Relaxed structures from a DFT study of the etch step (*O)SiF3 + HF(g) + HF(g) → *OH + HF(g) + SiF4(g) (HF breaking the last Si-O back bond, with a second HF as the proton's relay; once the site has reacted with 2 HF) on amorphous SiO2 with 1.4 free OH per nm²

They can include metastable forms, forms that only their symmetry keeps from distorting, and reference structures, such as a clean host or a free molecule. Many lattices were held, and may come from another functional. Learned potentials proposed many of the starting structures, and made any amorphous part.

A slab (5 F, 11 H, 57 O and 29 Si atoms), relaxed in r2SCAN+rVV10 with the first 34 atoms held:
102
Lattice="12.0481 0 0 -0.1842 12.0409 0 0 0 27.5" pbc="T T F"
H 6.495 8.504 6
H 1.397 2.37 6.221
H 5.891 4.253 6.189
H 11.44 11.547 6.235
O 0.269 11.591 6.618
O 0.771 2.226 6.933
O 8.161 3.645 7.092
H 10.633 4.226 7.212
Si 6.606 3.958 7.436
Si 6.571 8.685 7.449
Si 0.771 0.764 7.654
O 7.192 10.182 7.743
H 2.94 4.14 7.884
Si 9.444 3.98 8.027
O 5.941 2.668 8.148
O 7.549 7.546 8.092
O 5.076 8.57 8.086
O 2.237 0.405 8.21
O 6.488 5.182 8.481
O 9.145 0.083 8.704
O 11.695 0.874 8.784
O 9.067 5.368 8.81
O 3.884 10.753 8.875
O 9.703 2.679 8.951
Si 7.654 6.183 8.968
Si 7.948 10.878 9
Si 3.326 0.06 9.347
Si 10.2 1.178 9.301
Si 4.285 9.267 9.312
O 8.806 9.659 9.647
O 2.968 8.441 9.835
O 6.863 11.426 10.101
O 5.329 9.28 10.562
O 2.308 11.819 10.685
Si 2.921 4.275 9.359
O 2.932 5.873 9.507
O 4.483 1.154 9.656
Si 5.333 2.53 9.657
O 4.305 3.72 9.991
O 1.706 3.59 10.226
O 7.341 6.459 10.513
Si 2.841 7.032 10.602
O 6.511 2.69 10.784
O 10.365 1.06 10.881
Si 9.204 9.517 11.243
O 1.421 6.82 11.371
O 4.15 7.039 11.578
O 9.082 3.208 11.69
O 9.05 7.987 11.719
O 10.649 10.083 11.695
Si 7.086 11.555 11.678
Si 1.321 3.274 11.791
Si 7.62 2.52 11.948
O 11.757 3.079 11.928
Si 5.039 8.372 11.915
O 7.958 0.938 12.002
Si 10.385 2.23 11.999
Si 7.734 7.064 11.955
O 8.107 10.379 12.053
Si 2.072 0.257 12.19
O 2.075 1.899 12.259
O 6.465 7.912 12.512
O 0.379 11.819 12.557
O 1.747 4.588 12.692
O 5.797 11.59 12.651
H 8.622 5.177 12.785
Si 1.274 6.154 12.853
O 4.17 9.265 12.925
O 8.041 5.909 13.039
Si 11.418 10.637 13.026
O 2.916 11.621 13.262
O 10.175 1.41 13.357
O 7.203 2.962 13.45
O 11.869 6.157 13.591
O 0.294 9.411 13.564
O 2.09 7.26 13.755
Si 3.636 10.347 13.993
O 10.319 11.156 14.164
Si 9.343 0.305 14.255
O 7.748 11.428 14.338
Si 6.129 11.745 14.27
F 9.71 4.159 14.368
Si 1.349 8.553 14.465
H 9.556 5.031 14.679
F 8.213 8.54 14.733
O 6.163 1.175 14.938
Si 7.38 2.271 14.932
O 2.53 9.573 14.922
O 4.928 10.831 14.886
Si 11.61 6.495 15.183
O 8.762 1.473 15.298
O 9.989 6.721 15.261
O 0.4 7.838 15.588
H 6.779 4.235 15.846
Si 8.685 7.477 15.782
F 7.524 6.436 15.99
O 7.261 3.43 16.069
O -0.032 5.296 16.164
H 11.312 4.716 16.487
H 8.697 3.957 16.8
F 8.941 8.209 17.139
F 9.454 4.408 17.158

A slab (5 F, 11 H, 57 O and 29 Si atoms), relaxed in r2SCAN+rVV10 with the first 34 atoms held:
102
Lattice="12.0481 0 0 -0.1842 12.0409 0 0 0 27.5" pbc="T T F"
H 6.495 8.504 6
H 1.397 2.37 6.221
H 5.891 4.253 6.189
H 11.44 11.547 6.235
O 0.269 11.591 6.618
O 0.771 2.226 6.933
O 8.161 3.645 7.092
H 10.633 4.226 7.212
Si 6.606 3.958 7.436
Si 6.571 8.685 7.449
Si 0.771 0.764 7.654
O 7.192 10.182 7.743
H 2.94 4.14 7.884
Si 9.444 3.98 8.027
O 5.941 2.668 8.148
O 7.549 7.546 8.092
O 5.076 8.57 8.086
O 2.237 0.405 8.21
O 6.488 5.182 8.481
O 9.145 0.083 8.704
O 11.695 0.874 8.784
O 9.067 5.368 8.81
O 3.884 10.753 8.875
O 9.703 2.679 8.951
Si 7.654 6.183 8.968
Si 7.948 10.878 9
Si 3.326 0.06 9.347
Si 10.2 1.178 9.301
Si 4.285 9.267 9.312
O 8.806 9.659 9.647
O 2.968 8.441 9.835
O 6.863 11.426 10.101
O 5.329 9.28 10.562
O 2.308 11.819 10.685
Si 2.935 4.271 9.354
O 2.955 5.87 9.485
O 4.484 1.151 9.656
Si 5.338 2.524 9.655
O 4.315 3.716 9.996
O 1.719 3.58 10.213
O 7.347 6.449 10.525
Si 2.85 7.023 10.583
O 6.526 2.669 10.77
O 10.355 1.037 10.882
Si 9.207 9.523 11.239
O 1.418 6.801 11.322
O 4.154 7.026 11.565
O 9.095 3.188 11.679
O 9.063 7.997 11.712
O 10.651 10.1 11.67
Si 7.082 11.554 11.679
Si 1.332 3.264 11.775
Si 7.63 2.537 11.942
O 11.768 3.064 11.905
Si 5.041 8.36 11.907
Si 10.393 2.223 11.982
Si 7.761 7.057 11.966
O 7.943 0.938 12.059
O 8.119 10.394 12.056
Si 2.06 0.251 12.188
O 2.085 1.893 12.258
O 6.469 7.911 12.498
O 5.782 11.555 12.636
O 0.36 11.838 12.552
O 1.748 4.58 12.672
Si 1.246 6.142 12.801
O 4.153 9.236 12.921
O 8.12 5.903 13.023
Si 11.395 10.653 13.012
O 2.885 11.588 13.261
O 10.188 1.454 13.373
O 7.17 2.992 13.431
O 11.818 6.136 13.484
O 0.26 9.431 13.562
H 8.833 6.083 13.658
O 2.041 7.248 13.716
Si 3.595 10.306 13.988
O 10.272 11.181 14.127
Si 9.301 0.334 14.211
Si 6.085 11.717 14.256
Si 1.288 8.523 14.444
O 7.713 11.437 14.359
F 8.412 8.655 14.53
O 6.088 1.165 14.887
Si 7.292 2.262 14.885
O 2.488 9.527 14.912
O 4.885 10.809 14.874
Si 11.568 6.398 15.096
O 8.7 1.518 15.245
O 9.945 6.484 15.256
O 0.31 7.774 15.517
H 6.494 4.12 15.858
H 9.595 5.845 15.908
O 7.127 3.416 16.039
O 0.126 5.207 16.008
Si 8.058 8.435 16.033
H 11.598 4.48 16.26
F 7.46 7.002 16.265
F 6.94 9.456 16.437
H 8.458 4.028 16.605
F 9.281 4.46 16.867
F 9.283 8.695 16.962

A slab (5 F, 11 H, 57 O and 29 Si atoms), relaxed in r2SCAN+rVV10 with the first 34 atoms held:
102
Lattice="12.0481 0 0 -0.1842 12.0409 0 0 0 27.5" pbc="T T F"
H 6.495 8.504 6
H 1.397 2.37 6.221
H 5.891 4.253 6.189
H 11.44 11.547 6.235
O 0.269 11.591 6.618
O 0.771 2.226 6.933
O 8.161 3.645 7.092
H 10.633 4.226 7.212
Si 6.606 3.958 7.436
Si 6.571 8.685 7.449
Si 0.771 0.764 7.654
O 7.192 10.182 7.743
H 2.94 4.14 7.884
Si 9.444 3.98 8.027
O 5.941 2.668 8.148
O 7.549 7.546 8.092
O 5.076 8.57 8.086
O 2.237 0.405 8.21
O 6.488 5.182 8.481
O 9.145 0.083 8.704
O 11.695 0.874 8.784
O 9.067 5.368 8.81
O 3.884 10.753 8.875
O 9.703 2.679 8.951
Si 7.654 6.183 8.968
Si 7.948 10.878 9
Si 3.326 0.06 9.347
Si 10.2 1.178 9.301
Si 4.285 9.267 9.312
O 8.806 9.659 9.647
O 2.968 8.441 9.835
O 6.863 11.426 10.101
O 5.329 9.28 10.562
O 2.308 11.819 10.685
Si 2.923 4.272 9.368
O 2.923 5.87 9.523
O 4.482 1.153 9.657
Si 5.34 2.525 9.652
O 4.307 3.712 9.997
O 1.705 3.608 10.253
O 7.356 6.46 10.518
Si 2.853 7.036 10.61
O 6.559 2.68 10.723
O 10.314 1.036 10.892
Si 9.258 9.514 11.211
O 1.436 6.852 11.395
O 10.757 10.026 11.507
O 4.164 7.034 11.578
O 9.063 8 11.729
Si 7.133 11.536 11.682
O 9.091 3.17 11.825
Si 1.293 3.266 11.803
O 11.741 3.024 11.93
Si 5.042 8.378 11.913
Si 7.584 2.528 11.966
Si 7.744 7.079 11.956
O 8.232 10.434 12.045
O 7.907 0.946 12.078
Si 10.381 2.148 12.07
Si 2.093 0.274 12.187
O 2.095 1.919 12.272
O 6.477 7.942 12.498
O 0.391 11.847 12.502
O 1.622 4.599 12.733
O 5.869 11.41 12.669
H 8.575 5.176 12.787
Si 1.201 6.176 12.853
O 4.115 9.235 12.909
Si 11.437 10.622 12.866
O 8.044 5.936 13.057
O 2.938 11.632 13.26
O 7.011 3.06 13.372
O 0.388 9.418 13.372
O 10.298 1.353 13.456
O 11.739 6.296 13.495
O 2.017 7.208 13.84
O 10.28 11.027 13.933
Si 3.657 10.349 13.982
Si 6.174 11.651 14.284
Si 9.383 0.292 14.399
Si 1.36 8.609 14.378
O 7.785 11.374 14.482
O 6.047 1.109 14.792
Si 7.14 2.319 14.844
O 2.522 9.592 14.91
O 4.952 10.745 14.894
Si 11.333 6.797 14.997
O 9.834 7.398 14.969
O 8.59 1.642 15.08
F 7.386 8.257 15.101
O 0.247 8.068 15.502
Si 8.498 7.455 15.841
H 7.009 4.268 15.943
H 11.194 4.75 15.933
O 6.731 3.35 16.003
O 11.508 5.641 16.104
H 11.552 9.277 16.117
H 10.461 11.172 16.122
F 9.936 12.037 16.055
F 7.967 6.007 16.166
F 11.176 10.062 16.579
F 8.778 8.156 17.215

A slab (5 F, 11 H, 57 O and 29 Si atoms), relaxed in r2SCAN+rVV10 with the first 34 atoms held:
102
Lattice="12.0481 0 0 -0.1842 12.0409 0 0 0 27.5" pbc="T T F"
H 6.495 8.504 6
H 1.397 2.37 6.221
H 5.891 4.253 6.189
H 11.44 11.547 6.235
O 0.269 11.591 6.618
O 0.771 2.226 6.933
O 8.161 3.645 7.092
H 10.633 4.226 7.212
Si 6.606 3.958 7.436
Si 6.571 8.685 7.449
Si 0.771 0.764 7.654
O 7.192 10.182 7.743
H 2.94 4.14 7.884
Si 9.444 3.98 8.027
O 5.941 2.668 8.148
O 7.549 7.546 8.092
O 5.076 8.57 8.086
O 2.237 0.405 8.21
O 6.488 5.182 8.481
O 9.145 0.083 8.704
O 11.695 0.874 8.784
O 9.067 5.368 8.81
O 3.884 10.753 8.875
O 9.703 2.679 8.951
Si 7.654 6.183 8.968
Si 7.948 10.878 9
Si 3.326 0.06 9.347
Si 10.2 1.178 9.301
Si 4.285 9.267 9.312
O 8.806 9.659 9.647
O 2.968 8.441 9.835
O 6.863 11.426 10.101
O 5.329 9.28 10.562
O 2.308 11.819 10.685
Si 2.92 4.27 9.369
O 2.914 5.868 9.525
O 4.482 1.153 9.657
Si 5.34 2.527 9.653
O 4.306 3.713 9.996
O 1.704 3.602 10.252
O 7.359 6.462 10.519
Si 2.852 7.036 10.61
O 6.558 2.685 10.725
O 10.31 1.034 10.892
Si 9.261 9.518 11.21
O 1.438 6.858 11.403
O 10.761 10.028 11.505
O 4.166 7.031 11.575
O 9.064 8.004 11.732
Si 7.132 11.535 11.681
O 9.09 3.167 11.827
Si 1.292 3.262 11.804
O 11.741 3.016 11.93
Si 5.041 8.377 11.912
Si 7.582 2.53 11.97
Si 7.744 7.084 11.958
O 8.24 10.441 12.043
O 7.895 0.947 12.082
Si 10.379 2.145 12.073
Si 2.095 0.273 12.188
O 2.099 1.917 12.274
O 6.476 7.945 12.499
O 0.394 11.846 12.506
O 1.626 4.598 12.727
O 5.869 11.392 12.667
H 8.592 5.198 12.824
Si 1.203 6.171 12.855
O 4.108 9.23 12.906
Si 11.439 10.622 12.866
O 8.04 5.952 13.07
O 2.941 11.63 13.26
O 10.291 1.336 13.449
O 7.009 3.06 13.377
O 0.393 9.415 13.364
O 11.741 6.296 13.497
O 2.017 7.201 13.85
O 10.285 11.016 13.941
Si 3.658 10.347 13.98
Si 6.176 11.638 14.28
Si 9.381 0.283 14.399
Si 1.363 8.611 14.372
O 7.785 11.359 14.481
O 6.043 1.096 14.782
Si 7.136 2.306 14.843
O 2.523 9.591 14.91
O 4.954 10.733 14.894
Si 11.365 6.77 15.009
O 9.849 7.316 15.041
O 8.583 1.626 15.078
F 7.438 8.292 15.102
O 0.247 8.079 15.502
Si 8.477 7.402 15.846
O 6.715 3.324 16.01
H 7.011 4.237 15.962
O 11.604 5.518 15.993
F 7.855 5.98 16.106
H 11.542 9.269 16.105
H 10.448 11.164 16.124
F 9.929 12.029 16.06
F 11.141 10.031 16.589
H 11.763 5.651 16.929
F 8.743 8.028 17.262

A slab (5 F, 11 H, 57 O and 29 Si atoms), relaxed in r2SCAN+rVV10 with the first 34 atoms held:
102
Lattice="12.0481 0 0 -0.1842 12.0409 0 0 0 27.5" pbc="T T F"
H 6.495 8.504 6
H 1.397 2.37 6.221
H 5.891 4.253 6.189
H 11.44 11.547 6.235
O 0.269 11.591 6.618
O 0.771 2.226 6.933
O 8.161 3.645 7.092
H 10.633 4.226 7.212
Si 6.606 3.958 7.436
Si 6.571 8.685 7.449
Si 0.771 0.764 7.654
O 7.192 10.182 7.743
H 2.94 4.14 7.884
Si 9.444 3.98 8.027
O 5.941 2.668 8.148
O 7.549 7.546 8.092
O 5.076 8.57 8.086
O 2.237 0.405 8.21
O 6.488 5.182 8.481
O 9.145 0.083 8.704
O 11.695 0.874 8.784
O 9.067 5.368 8.81
O 3.884 10.753 8.875
O 9.703 2.679 8.951
Si 7.654 6.183 8.968
Si 7.948 10.878 9
Si 3.326 0.06 9.347
Si 10.2 1.178 9.301
Si 4.285 9.267 9.312
O 8.806 9.659 9.647
O 2.968 8.441 9.835
O 6.863 11.426 10.101
O 5.329 9.28 10.562
O 2.308 11.819 10.685
Si 2.93 4.272 9.359
O 2.942 5.871 9.493
O 4.482 1.153 9.656
Si 5.34 2.526 9.66
O 4.313 3.717 9.993
O 1.715 3.597 10.234
O 7.349 6.45 10.516
Si 2.845 7.027 10.588
O 6.519 2.673 10.786
O 10.343 1.046 10.882
Si 9.207 9.514 11.241
O 1.412 6.82 11.334
O 4.147 7.028 11.569
O 9.078 3.206 11.718
O 9.047 7.987 11.724
O 10.655 10.076 11.688
Si 7.084 11.547 11.68
Si 1.307 3.273 11.789
O 11.743 3.071 11.902
Si 5.034 8.364 11.908
O 7.944 0.933 12.043
Si 10.377 2.216 11.998
Si 7.607 2.521 11.977
Si 7.734 7.058 11.961
O 8.121 10.385 12.052
Si 2.067 0.256 12.191
O 2.063 1.901 12.263
O 6.459 7.908 12.497
O 5.792 11.542 12.643
O 0.375 11.816 12.556
O 1.678 4.599 12.7
H 8.64 5.198 12.803
Si 1.222 6.17 12.813
O 4.137 9.244 12.907
Si 11.397 10.647 13.027
O 8.045 5.914 13.055
O 2.908 11.61 13.261
O 10.188 1.426 13.373
O 7.192 2.988 13.463
O 11.779 6.25 13.481
O 0.268 9.417 13.582
O 2.047 7.251 13.731
Si 3.634 10.333 13.983
O 10.29 11.171 14.148
Si 9.305 0.327 14.248
Si 6.119 11.708 14.264
Si 1.349 8.556 14.439
O 7.738 11.402 14.355
O 6.101 1.141 14.887
O 2.526 9.557 14.917
O 4.925 10.784 14.879
Si 7.268 2.282 14.957
Si 11.405 6.625 15.026
F 7.547 8.277 14.996
O 9.941 7.305 15.077
O 8.693 1.505 15.251
O 0.407 7.815 15.579
O 11.523 5.294 15.906
Si 8.569 7.478 15.867
O 6.924 3.338 16.102
H 7.289 4.228 16.099
F 7.94 6.081 16.235
H 11.229 5.355 16.832
H 0.124 8.234 17.085
F 8.776 8.279 17.196
F 11.871 8.344 17.991
F 10.543 6.225 18.243
H 10.995 7.061 18.306

A slab (5 F, 11 H, 57 O and 29 Si atoms), relaxed in r2SCAN+rVV10 with the first 34 atoms held:
102
Lattice="12.0481 0 0 -0.1842 12.0409 0 0 0 27.5" pbc="T T F"
H 6.495 8.504 6
H 1.397 2.37 6.221
H 5.891 4.253 6.189
H 11.44 11.547 6.235
O 0.269 11.591 6.618
O 0.771 2.226 6.933
O 8.161 3.645 7.092
H 10.633 4.226 7.212
Si 6.606 3.958 7.436
Si 6.571 8.685 7.449
Si 0.771 0.764 7.654
O 7.192 10.182 7.743
H 2.94 4.14 7.884
Si 9.444 3.98 8.027
O 5.941 2.668 8.148
O 7.549 7.546 8.092
O 5.076 8.57 8.086
O 2.237 0.405 8.21
O 6.488 5.182 8.481
O 9.145 0.083 8.704
O 11.695 0.874 8.784
O 9.067 5.368 8.81
O 3.884 10.753 8.875
O 9.703 2.679 8.951
Si 7.654 6.183 8.968
Si 7.948 10.878 9
Si 3.326 0.06 9.347
Si 10.2 1.178 9.301
Si 4.285 9.267 9.312
O 8.806 9.659 9.647
O 2.968 8.441 9.835
O 6.863 11.426 10.101
O 5.329 9.28 10.562
O 2.308 11.819 10.685
Si 2.926 4.276 9.364
O 2.952 5.874 9.502
Si 5.332 2.524 9.643
O 4.483 1.15 9.655
O 4.305 3.708 9.999
O 1.708 3.613 10.246
O 7.349 6.461 10.515
Si 2.848 7.031 10.598
O 6.56 2.676 10.7
O 10.324 1.046 10.897
Si 9.244 9.513 11.221
O 1.413 6.818 11.337
O 4.152 7.038 11.579
O 10.737 10.02 11.561
O 9.048 7.998 11.729
Si 7.126 11.547 11.679
O 9.093 3.196 11.769
Si 1.305 3.279 11.802
Si 7.597 2.541 11.923
O 11.747 3.047 11.926
Si 5.039 8.376 11.915
Si 10.383 2.187 12.048
Si 7.737 7.067 11.96
O 7.918 0.959 12.069
O 8.207 10.429 12.052
Si 2.078 0.268 12.187
O 2.082 1.914 12.268
O 6.468 7.923 12.508
O 0.378 11.834 12.515
O 1.651 4.608 12.72
O 5.848 11.458 12.652
H 8.605 5.178 12.766
Si 1.206 6.188 12.825
O 4.145 9.253 12.918
Si 11.418 10.624 12.919
O 8.047 5.915 13.046
O 7.032 3.097 13.325
O 2.921 11.626 13.259
O 10.235 1.446 13.465
O 11.757 6.28 13.486
O 0.318 9.428 13.507
O 2.055 7.255 13.734
O 10.237 11.104 13.943
Si 3.644 10.349 13.988
Si 6.13 11.715 14.264
Si 9.348 0.351 14.363
Si 1.358 8.575 14.43
O 7.751 11.455 14.458
O 6.017 1.191 14.734
Si 7.122 2.388 14.8
O 9.921 7.604 14.858
O 2.534 9.577 14.916
O 4.934 10.801 14.892
Si 11.344 6.807 14.986
F 7.554 8.663 15.057
O 8.551 1.685 15.153
O 0.395 7.876 15.552
H 6.209 4.173 15.785
Si 8.856 8.279 15.816
O 6.85 3.478 15.95
H 10.548 4.949 15.994
F 10.033 0.015 16.106
O 11.243 5.609 16.055
H 9.773 11.1 16.263
F 9.455 9.622 16.463
H 8.074 1.01 16.78
F 8.489 7.378 17.039
F 7.693 0.463 17.442

A slab (10 H, 57 O and 28 Si atoms), relaxed in r2SCAN+rVV10 with the first 34 atoms held:
95
Lattice="12.0481 0 0 -0.1842 12.0409 0 0 0 27.5" pbc="T T F"
H 6.495 8.504 6
H 1.397 2.37 6.221
H 5.891 4.253 6.189
H 11.44 11.547 6.235
O 0.269 11.591 6.618
O 0.771 2.226 6.933
O 8.161 3.645 7.092
H 10.633 4.226 7.212
Si 6.606 3.958 7.436
Si 6.571 8.685 7.449
Si 0.771 0.764 7.654
O 7.192 10.182 7.743
H 2.94 4.14 7.884
Si 9.444 3.98 8.027
O 5.941 2.668 8.148
O 7.549 7.546 8.092
O 5.076 8.57 8.086
O 2.237 0.405 8.21
O 6.488 5.182 8.481
O 9.145 0.083 8.704
O 11.695 0.874 8.784
O 9.067 5.368 8.81
O 3.884 10.753 8.875
O 9.703 2.679 8.951
Si 7.654 6.183 8.968
Si 7.948 10.878 9
Si 3.326 0.06 9.347
Si 10.2 1.178 9.301
Si 4.285 9.267 9.312
O 8.806 9.659 9.647
O 2.968 8.441 9.835
O 6.863 11.426 10.101
O 5.329 9.28 10.562
O 2.308 11.819 10.685
Si 2.932 4.27 9.36
O 2.949 5.869 9.493
O 4.484 1.151 9.657
Si 5.343 2.524 9.661
O 4.314 3.715 9.996
O 1.718 3.59 10.233
O 7.344 6.466 10.52
Si 2.857 7.024 10.59
O 6.524 2.669 10.785
O 10.337 1.017 10.88
Si 9.225 9.528 11.23
O 1.432 6.815 11.342
O 4.169 7.024 11.561
O 10.683 10.081 11.648
O 9.089 3.162 11.707
O 9.055 8.014 11.743
Si 7.085 11.546 11.678
Si 1.313 3.261 11.789
O 11.756 3.027 11.908
Si 5.037 8.369 11.908
Si 10.38 2.187 11.999
Si 7.613 2.536 11.98
Si 7.744 7.071 11.96
O 8.164 10.422 12.049
O 7.91 0.932 12.09
Si 2.075 0.257 12.192
O 2.089 1.899 12.267
O 6.475 7.952 12.504
O 5.792 11.482 12.639
O 0.376 11.834 12.557
O 1.687 4.585 12.7
Si 1.223 6.157 12.816
O 4.117 9.226 12.909
O 8.086 5.902 13.005
Si 11.415 10.642 12.995
O 2.903 11.597 13.267
O 10.196 1.373 13.366
O 11.773 6.221 13.448
O 7.166 2.99 13.464
O 0.285 9.411 13.531
H 8.639 6.181 13.752
O 2.043 7.228 13.751
Si 3.607 10.308 13.987
O 10.278 11.111 14.122
Si 9.295 0.276 14.219
Si 6.109 11.665 14.255
Si 1.313 8.53 14.446
O 7.726 11.344 14.376
H 9.684 8.223 14.74
O 6.105 1.111 14.859
Si 7.286 2.244 14.925
O 9.79 7.279 14.902
O 2.498 9.537 14.921
O 4.908 10.757 14.881
Si 11.311 6.683 14.954
O 8.691 1.457 15.233
O 0.305 7.826 15.525
O 11.299 5.341 15.846
H 6.497 4.064 15.912
O 7.073 3.321 16.102
H 10.886 5.35 16.712

A slab (10 H, 57 O and 28 Si atoms), relaxed in r2SCAN+rVV10 with the first 34 atoms held:
95
Lattice="12.0481 0 0 -0.1842 12.0409 0 0 0 27.5" pbc="T T F"
H 6.495 8.504 6
H 1.397 2.37 6.221
H 5.891 4.253 6.189
H 11.44 11.547 6.235
O 0.269 11.591 6.618
O 0.771 2.226 6.933
O 8.161 3.645 7.092
H 10.633 4.226 7.212
Si 6.606 3.958 7.436
Si 6.571 8.685 7.449
Si 0.771 0.764 7.654
O 7.192 10.182 7.743
H 2.94 4.14 7.884
Si 9.444 3.98 8.027
O 5.941 2.668 8.148
O 7.549 7.546 8.092
O 5.076 8.57 8.086
O 2.237 0.405 8.21
O 6.488 5.182 8.481
O 9.145 0.083 8.704
O 11.695 0.874 8.784
O 9.067 5.368 8.81
O 3.884 10.753 8.875
O 9.703 2.679 8.951
Si 7.654 6.183 8.968
Si 7.948 10.878 9
Si 3.326 0.06 9.347
Si 10.2 1.178 9.301
Si 4.285 9.267 9.312
O 8.806 9.659 9.647
O 2.968 8.441 9.835
O 6.863 11.426 10.101
O 5.329 9.28 10.562
O 2.308 11.819 10.685
Si 2.935 4.271 9.358
O 2.948 5.87 9.496
O 4.483 1.152 9.656
Si 5.342 2.523 9.659
O 4.317 3.715 9.996
O 1.72 3.588 10.229
O 7.336 6.459 10.519
Si 2.852 7.026 10.592
O 6.525 2.661 10.78
O 10.35 1.026 10.881
Si 9.218 9.523 11.234
O 1.424 6.811 11.343
O 4.161 7.028 11.568
O 9.09 3.173 11.69
O 9.057 8.002 11.722
O 10.67 10.086 11.661
Si 7.087 11.548 11.678
Si 1.32 3.264 11.785
O 11.759 3.049 11.909
Si 5.041 8.367 11.908
Si 10.383 2.205 11.989
Si 7.62 2.533 11.967
Si 7.749 7.064 11.957
O 7.931 0.931 12.078
O 8.144 10.404 12.052
Si 2.07 0.255 12.19
O 2.085 1.898 12.266
O 6.475 7.939 12.502
O 5.789 11.514 12.636
O 0.372 11.835 12.556
O 1.707 4.583 12.697
Si 1.23 6.152 12.819
O 4.134 9.233 12.913
O 8.099 5.899 13.004
Si 11.406 10.647 13.005
O 2.901 11.6 13.265
O 10.193 1.422 13.374
O 7.17 2.988 13.451
O 11.789 6.176 13.484
O 0.286 9.426 13.546
H 8.719 6.166 13.705
O 2.039 7.239 13.744
Si 3.613 10.315 13.986
O 10.28 11.154 14.123
Si 9.296 0.307 14.215
Si 6.107 11.692 14.253
Si 1.316 8.542 14.448
O 7.725 11.379 14.369
O 6.1 1.133 14.868
Si 7.284 2.263 14.921
O 9.847 7.072 14.896
O 2.508 9.542 14.921
O 4.912 10.775 14.88
Si 11.412 6.613 15.023
O 8.694 1.484 15.24
O 0.333 7.828 15.544
H 9.459 7.562 15.626
H 6.493 4.091 15.893
H 11.061 4.63 16.016
O 7.086 3.36 16.083
O 11.622 5.407 16.079
